Simulation summary

Crystal  Space group  Case  Functional  Remark  Result
niobium  Im-3m  H-N interstitial pair, 108-site cell, d(H–N) = 3.38 Å, 1 host neighbor in common, CN(H–Nb) = 4, CN(N–Nb) = 6  RPBE on rescaled r²SCAN geometries  not checked against measurements; the interaction reaches far, so further shells and periodic images may matter  Eb (positive if bound) 0.009 eV
ruthenium  P6_3/mmc  pair of substitutional silicon (replacing ruthenium) and interstitial carbon atoms, periodic simulation cell of 96 sites  PBEsol on rescaled r²SCAN geometries  not checked against measurements; the interaction reaches far, so further shells and periodic images may matter  maximum binding energy among the configurations examined (attraction positive) 0.120 eV
molybdenum  Im-3m  F_Mo–N_i pair (with F off-center), 108-site supercell, F–N distance 2.76 Å, 2 shared host neighbors, F coordinated by 5 Mo and N by 4 Mo  RPBE on rescaled r²SCAN geometries  not checked against measurements; may include binding to the vacancy beside F; the interaction reaches far, so further shells and periodic images may matter  Eb (positive if bound) 0.284 eV
one N atom on free-standing monolayer h-BN with a four-atom hole (one N and its three neighbours) whose 6 rim atoms are replaced by O  -  -  r²SCAN+rVV10  barely checked against measurements; a lower state that displaces an atom of the sheet isn't counted  E_ads at the preferred site (vs. isolated atom, > 0 if bound) 0.11 eV; deepest-site energy referenced to half the gas-phase N2 energy, negative if favorable 4.66 eV; lowest-energy-site energy relative to adsorption on the pristine layer 0.06 eV